PBEsol gives Ag<sub>4</sub>C<sub>4</sub>N<sub>4</sub>Te<sub>3</sub>S (Pm) a 50th-percentile optical transition energy of 5.060 eV. PBEsol gives CrLiCs<sub>2</sub>H<sub>6</sub> (P-3m1) a K<sub>0</sub> of 17 GPa. HSE06 gives Ge2Bi2Te5 (Cm) a shortest center-to-vertex distance in the Bi coordination polyhedron of 2.913 Å and a d<sub>max</sub> from Bi to its first coordination shell of 3.440 Å. PBEsol gives Sn<sub>2</sub>ZnY (P4/nmm) a N(E) within ~0.2 eV of E<sub>F</sub> of 0.412 states/eV per atom. GW (G0W0@r2SCAN) predicts that Al4Se4TeS (Pmm2) has a calculated minimum direct band gap of 3.986 eV. HSE06 gives Tl<sub>4</sub>AsP<sub>3</sub>S<sub>8</sub>Se<sub>8</sub> (C2) a calculated band gap of 1.78 eV. PBEsol predicts that Sn<sub>2</sub>AlNi<sub>9</sub> (P4/mmm) has a volume of 11.9 Å3/atom. r2SCAN+rVV10 gives ZrWS<sub>2</sub>Se<sub>2</sub> (P3m1) a formation energy per atom of -1.04 eV atom⁻¹.